{"formula": "H on O's site in a stack of monoclinic HfO2(010) between TiN(001) electrodes", "case": "1.8 Å from the electrode's outer plane at interface 1, at a site bonded to 3 Hf + 1 Ti, 9.4×10¹³ per cm²", "xc": "LAK", "remark": "one site in one model", "number of Bader electrons that the electrode gains from the defect": 0.46, "Bader charge of the H atom [e]": -0.65}